Calculated properties

an extra S atom in amorphous TaN, mean over cells, without zero-point energy | DFT-r2SCAN (remark: not checked against measurements; the glass itself settled at a site, which makes this unsure; the glass itself settled at a saddle, which makes this unsure; a most stable site has a host atom moved to another place, and a lower one may have been missed; one hop may have a higher saddle; leaves out a cell with no converged saddle; for H in metallic glasses such barriers are mostly above the measured ones; a learned potential made the glass) | activation energy for diffusion Qd: 5.06 eV